crystal; symmetry; system; theory; remark; result
Ge(111) with 100% of its topmost atoms present as Ge–H (one H each); -; "band of the rock of CH3 bonded to N (the 2nd highest in wavenumber of 3 such; 3 modes per cell) at the reacting site after the step Ge-H* + Hf(NMe2)4 → Ge-Hf(NMe2)3* + HNMe2, 1.2 nm² per periodic cell"; rev-vdW-DF2; the product may have lower forms; intensity-weighted harmonic frequency ΣI_iω_i/ΣI_i 1112 cm-1
α-cristobalite SiO₂(101) with a single-silanol density of 4.9 nm⁻²; -; band of the umbrella of CH3 bonded to C (one mode per cell) at the reacting site before the step O-Hf(NEtMe)(OH)2* + H2O → O-Hf(OH)3* + HNEtMe (earlier: Hf(NEtMe)4 binds at O-H and loses NEtMe as HNEtMe, then H2O replaces the grafted group's NEtMe with OH, releasing HNEtMe (twice)), 1.6 nm² per periodic cell; r2SCAN+rVV10; such values missed their lab check in r2SCAN+rVV10; vibrational frequency in the harmonic approximation 1386 cm-1
alpha-Al2O3; R-3c; C on Al's site next to Ga on Al's site, charge +3, C1 symmetry, local vibrational mode: the 2nd highest of 3; PBEsol at r2SCAN's lattice; its lab check passed, but had no case like this; vibrational frequency in the harmonic approximation 1373 cm-1
2H-AlN; -; defect pair of a Si-on-Al substitution and a B-on-Al substitution, charge +1, C1 symmetry, local vibrational mode: the 2nd highest of 4; HSE06 at r2SCAN's lattice; may lie within the host's longitudinal optical band; vibrational frequency in the harmonic approximation 945 cm-1
β-Si3N4(0001) with 6.0 NH2 and 6.0 NH per nm²; -; band of the N-H stretch of weakly hydrogen-bonded NH bonded to two Si (2 modes per cell) at the reacting site before the step N-H* + SiHCl3 → N-SiHCl2* + HCl, 1.5 nm² cell; GGA-PBEsol; such values missed their lab check in r2SCAN+rVV10; intensity-weighted harmonic frequency ΣI_iω_i/ΣI_i 3162 cm-1
clean (110) surface of molybdenum; -; band of the N-H stretch of NH bonded to C and two Mo (one mode per cell) at the reacting site after the step aniline → NHPh* + H* (aniline dissociates at a bond to H), 1.1 nm² per periodic cell; rev-vdW-DF2; "such values missed their lab check in r2SCAN+rVV10; the product may have lower forms"; vibrational frequency in the harmonic approximation 3291 cm-1
wurtzite GaN; P63mc; B on Ga's site next to In on Ga's site, charge +1, C1 symmetry, local vibrational mode: the 4th highest of 9, mostly of atoms other than the defect's B, in a phonon gap; r²SCAN; its lab check passed, but had no case like this; vibrational frequency in the harmonic approximation 514 cm-1
zinc-blende AsGa; #216; defect pair of a N-on-As substitution and a Mg-on-Ga substitution, charge -1, C3v symmetry, local vibrational mode: the 3rd highest of 3; r²SCAN; -; "vibrational frequency in the harmonic approximation 307 cm-1; harmonic vibrational frequency (64-site supercell, single k-point) 311 cm-1; harmonic vibrational frequency with the defect's ¹⁴N replaced by ¹⁵N 306 cm-1; harmonic vibrational wavenumber after ²⁴Mg → ²⁶Mg substitution of the defect Mg atom 301 cm-1"
o-HfO₂; #29; defect pair of the H interstitial and a C-on-O substitution, charge +3, at a 3-fold site of O, C1 symmetry, local vibrational mode: the 3rd highest of 5, a bend or wag of H across its bond to C; PBEsol at r2SCAN's lattice; -; vibrational frequency in the harmonic approximation 1136 cm-1
otherwise clean Si(001)-2×1; -; gain peak (mostly the Si-H stretch of SiH bonded to two Ge and Si) in the infrared difference spectrum (after less before, reacting groups only, field normal to the surface, 20 cm-1 line width) of the step SiH2* → SiH* + H* (bridging neighbouring atoms of two dimers in one row (Ge and Ge)), 2.4 nm² cell; r2SCAN+rVV10; the product may have lower forms; vibrational frequency in the harmonic approximation 2083 cm-1
hexagonal La₂O₃; #164; defect pair of the H interstitial and a Zr-on-La substitution, charge 0, C1 but nearly Cs symmetry, local vibrational mode: the 2nd highest of 5; PBEsol at r2SCAN's lattice; the structure may be metastable in r2SCAN; harmonic vibrational frequency (70-site supercell, single k-point) 907 cm-1
bare Ru(0001); -; band of the antisymmetric C-H stretch of CH3 bonded to three Ru (2 modes per cell) at the reacting site before the step Me* → CH2* + H* (earlier: Me is adsorbed alone), 1.0 nm² cell; GGA-PBEsol; such values missed their lab check in r2SCAN+rVV10; intensity-weighted harmonic frequency ΣI_iω_i/ΣI_i 2715 cm-1